Formula  Symmetry  Case  Functional  Remark  Result
monoclinic ZrO2  P21/c  Mg on Zr's site next to interstitial H, charge -1, C1 symmetry  HSE06 at r2SCAN's lattice  -  bond length H-O (at the defect) 0.981 Å; distance H···O (to the nearest acceptor that the defect's H faces) 1.794 Å
amorphous indium gallium zinc oxide with an atomic ratio of In:Ga:Zn = 2:1:2  -  O vacancy (charge +1; the missing O was bonded to 1 In and 2 Ga; nearest metals Ga at 1.6 Å, Ga at 2.0 Å, In at 2.5 Å, Zn at 3.4 Å and Zn at 3.5 Å)  LAK on r2SCAN geometries  not checked against measurements; a learned potential made the glass; the structure isn't a minimum in HSE06; it may ionize in a larger cell; this form is never the stable one in HSE06  standard deviation of the whole ESR pattern from In, Ga and H hyperfine splittings 116.7 mT; standard deviation of the whole ESR pattern from In, Ga and H hyperfine splittings (without the nucleus that adds most) 11.1 mT; participation ratio of the spin (as a share of a cell of about 160 atoms) 0.029
lone Ir adatom on a coherently strained 2 ML Ir overlayer on Ru(0001)  -  -  r2SCAN+rVV10  not checked against measurements; the program warned about an electronic state; the added element's arrangement is assumed  hopping diffusion barrier in the easiest direction 0.409 eV
beta-Si₃N₄  -  interstitial Ag, spin magnetic moments of 0 and 1 μB in charge states +1 and 0, respectively  HISS + one-dimensional multiphonon theory with HSE06 coupling  other routes probably dominate; such values missed their lab check badly, and real capture can be far faster  direct multiphonon capture cross-section at 300 K (electron capture at charge +1) 2.2e-15 cm²
short-circuited W(110)/Pca2_1-Hf₀.₅Zr₀.₅O₂(001)/W(110) heterostructure  -  8 cation planes thick, ordered alloy, bcc W strained to fit the film, abrupt single-domain model, polarization counted from cubic fluorite, with 1 O added for each outermost cation at its top interface, at the bottom electrode  LDA on r2SCAN+rVV10 geometries  the same calculation in r2SCAN+rVV10 missed its lab check; includes any change in the interface's bonding  change in the electron barrier on polarization switching (pointing away from the electrode minus toward it) -0.36 eV
TiN(111), with a full layer of O in the places of the next N, and H on one O in three  -  O atom (in OH; bonded to H, and to Ti of the surface; one of 2 alike) of reacted H2O2 (split into 2 × OH (on Ti)), coverage 1.08 per nm²  r2SCAN ΔSCF on r2SCAN+rVV10 geometries  not checked against measurements; an idealized termination; other products may be lower  core-level O 1s binding-energy shift (relative to O bonded to H and O in gaseous H2O2, after adding the adsorbate-free surface's work function) -5.57 eV; initial-state part of the O 1s shift (relative to O bonded to H and O in gaseous H2O2, after adding the adsorbate-free surface's work function) -2.23 eV; final-state (screening) part of the O 1s shift (relative to O bonded to H and O in gaseous H2O2, after adding the adsorbate-free surface's work function) -3.34 eV
SiO₂ (amorphous, F coverage 4.1 nm⁻²)  -  etch step (*O)2SiF2 + HF(g) → (*O)SiF3 + *OH (HF breaking the Si-O back bond), cleavage of the 1.61 Å bond of the Si initially coordinated by F at 1.56 and 1.58 Å and O at 1.60 and 1.61 Å, cell area 1.45 nm²  RPBE//r2SCAN+rVV10  r2SCAN+rVV10 missed its lab check on barriers; one patch of a glass that a learned potential made; one site of one small amorphous model; the surface is metastable, as it has a lower form  activation barrier (from the adsorbed state) 0.87 eV; transition-state energy (relative to the separated reactants) 1.08 eV; reverse barrier 1.19 eV; overall barrier (largest rise from any state to a later one) 1.08 eV
amorphous Ga2O3  -  Ga atom (neighbours O at 1.84, 1.85, 1.85 and 1.90 Å; nearest metal Ga at 2.82 Å; 2.01 Å from the defect) at an O vacancy (charge +2; the missing O was bonded to 3 Ga; nearest metals Ga at 2.0 Å, Ga at 2.1 Å, Ga at 2.7 Å, Ga at 3.0 Å and Ga at 3.0 Å)  r2SCAN meta-GGA  not checked against measurements; a learned potential made the glass; without the cell's charged background, about 0.2 eV higher per unit of positive charge; with the core hole its sign may differ  initial-state Ga 1s binding-energy shift (relative to its element's mean in the defect-free film) 0.18 eV; initial-state Ga 1s binding-energy shift (relative to the same atom without the defect) 0.64 eV
CH3 adsorbed on Al-terminated θ-CuAl2(001) precovered with 15.7 Al per nm²  -  slab cell with a surface area of 1.46 nm²  RPBE//rev-vdW-DF2  the same calculation in rev-vdW-DF2 missed its lab check on clean surfaces  adsorption energy (negative if bound) -2.12 eV; change in adsorption energy from the clean surface (positive if weaker) -0.17 eV
interstitial H in loosely packed, low-density amorphous InGaZnO₄ (4.75 g/cm³)  -  structure 5, 168 atoms per cell  HSE06 (relaxed in HSE06) + transition-state theory with r2SCAN prefactors  a learned potential made the glass; the activation energy is too high, to judge by measurements  log10 of the defect's diffusivity in cm²/s (charge +1, at 100 °C) -21.8; log10 of the defect's diffusivity in cm²/s (charge +1, at 200 °C) -17.4; log10 of the defect's diffusivity in cm²/s (charge +1, at 300 °C) -14.6; log10 of the defect's diffusivity in cm²/s (charge +1, at 400 °C) -12.6
gas-phase reaction La(tBu)3 → LaH(tBu)2 + Me2C=CH2  -  -  PBE0-D3(BJ)  -  magnitude of the transition state's imaginary frequency 355 cm-1; C-H distance in the transition state (breaking bond) 1.968 Å; La-C distance in the transition state (breaking bond) 2.663 Å; La-H distance in the transition state (forming bond) 2.149 Å
bare (110) face of molybdenum  -  tricarbonyl(cycloheptatriene)molybdenum adsorbed on a full inhibitor layer of butylphosphonic acid (bound by BuPO3H2 → PC4H10O3* + ½ H2; 5.9 per nm²), less one molecule per cell,, in-plane cell area 1.54 nm²  transition-state theory on optB88-vdW//r2SCAN+rVV10  not checked against measurements; the reference layer relaxed to a lower form; with estimated vibrations  log10 of the rate constant of molecular desorption in s⁻¹ (150 °C) 10.3; log10 of the rate constant of molecular desorption in s⁻¹ (250 °C) 11.8; log10 of the rate constant of molecular desorption in s⁻¹ (350 °C) 12.7
surface reaction RhCl(ads) + H(ads) → Rh(ads) + HCl(ads) on Rh(111)  -  -  optB88-vdW//rev-vdW-DF2  the same calculation in rev-vdW-DF2 missed its lab check; only an estimate, as no saddle converged  activation barrier from the separately adsorbed reactants 1.49 eV
TiO₂(101) (anatase, clean surface)  -  ordered monolayer of the phosphonic acid C12H11O3P (R-PO(OH)2 → RPO3H* + H*, R = biphenyl-4-yl, H* on a surface anion), Γ = 5.17 molecules nm⁻², 2/cell  rev-vdW-DF2  not every molecule is bonded to the surface; protons moved, so the layer isn't quite the equation's product  mean number of bonds to the surface 1 per molecule; mean bond length from the molecule's O to the surface's Ti 2.04 Å
an antiparallel bilayer of CdI2-type ZnCl2 on H-MoTe2 in AbA BaC stacking  -  sites lettered from the bottom, anions in capitals, strained to a common lattice  DFT-LDA  not checked against measurements  interlayer spacing between the facing atomic planes 3.273 Å; electrostatic potential step (vacuum above minus below) 144.3 mV; interlayer shear mode of rigid layers 16.3 cm-1; interlayer breathing mode of rigid layers 30.3 cm-1
the aqueous cleavage of the Ta-O bond of TaO(OH)2-OTaO(OH)2 (a cluster model of Ta2O5) by HO2⁻ (keeping its O-O bond)  -  3 further explicit waters, etchant at 1 mol/L, a path on which the metal first binds the new group  r2SCAN-D4/SMD//B3LYP-D4  this method missed its lab check; no saddle was found, so a constrained structure stands in for it; in ωB97M-V/SMD it lies below a neighboring minimum, so is no barrier from that side; includes the metal's uptake of water; the metal may hold too few waters; forms with a further bridge, which can be much lower, were left out  Gibbs energy of the fourth transition state relative to the separated reactants (Ta-O breaks, 25 °C) -100.3 kJ/mol
neutral Li atom interacting with a neutral Br atom in vacuum  -  most stable electronic state found, E = 0 for the dissociated atoms  scalar-relativistic CCSD(T)  not checked against measurements  interaction energy (1.6 Å apart) -1.539 eV; interaction energy (1.8 Å apart) -3.432 eV
Mo in place of one Al atom in the top plane of the Al/Co-terminated CoAl(110) surface  -  -  rev-vdW-DF2  this method missed its lab check on pure metals  substitution energy (Mo taken from solid Mo, Al returned to solid Al) 1.52 eV; segregation energy (from the like site 4.1 Å deep, negative if this site is favored) -0.16 eV
a-InGaO (In:Ga = 1:2)  -  O atom (bonded to 2 In and 2 Ga; 3.42 Å from the defect) at an O vacancy holding one H (charge -1; as H on metal; the missing O was bonded to 4 In; nearest metals In at 2.0 Å, In at 2.1 Å, In at 2.2 Å, In at 2.8 Å and Ga at 3.3 Å)  HSE06 on r2SCAN geometries  such values missed their lab check; a learned potential made the glass; metals trap two of the electrons, and in HSE06 such forms are almost never as stable as charge +1  quadrupole coupling C_Q of ¹⁷O 3.32 MHz
gas-phase reaction CoCp(CO)(NCMe) → CoCp(CO) + MeCN  -  NCMe: acetonitrile  CCSD(T)//PBE0-D3(BJ)  a ground state's spin is unsure; a large T1 diagnostic  bond dissociation enthalpy at 298 K 91.2 kJ/mol
amorphous SiBCN with 8% H (modelled as Si28B24N54C8H10)  -  reaction B-C + HF → B-F + H-C of one molecule with one B-C bond, at one 1.59 Å bond picked for a low transition state, with the attacked B bonded to 2 N and 1 C, and the leaving C to 3 B and 1 Si at angles of 99°, 116° and 126° to the bond  PBE0-D3(BJ) on r2SCAN+rVV10 geometries  not checked against measurements; the glass is a bond-switching model; this glass's gap and easiest reactions may be those of defects  energy of the molecule beside the bond before it reacts (relative to the free gas and the empty glass) -0.74 eV
breakup of the free RuH₂(PF₃)₃⁻ ion into separated RuH₂(PF₃)₂ and PF₃⁻ fragments  -  -  ωB97M-V//ωB97X-D3(BJ)  not checked against measurements  dissociation energy at 0 K 4.31 eV
(100)-oriented 180° domain boundary in polar orthorhombic Hf₀.₅Zr₀.₅O₂, space group Pca2_1  -  with the tetragonal pattern kept and the polar layers shifted by half a cell, cations ordered in planes that alternate along a  r2SCAN+rVV10  not checked against measurements  calculated band gap (of a single domain, on the supercell's k-mesh) 4.6 eV; calculated band gap (with the walls, on the supercell's k-mesh) 4.6 eV; valence band edge relative to a single domain's 0.00 eV; conduction band edge relative to a single domain's -0.04 eV
Si-doped m-Hf₀.₅Zr₀.₅O₂ (space group P21/c), 6.25 cat.% Si, with uncompensated O vacancies at 3.12% of O sites  -  stress-free, Hf₁₅Zr₁₅Si₂O₆₂ SQS supercell, one configuration  r2SCAN+rVV10  -  effective coordination number of O 3.1; mean bond length of O 2.090 Å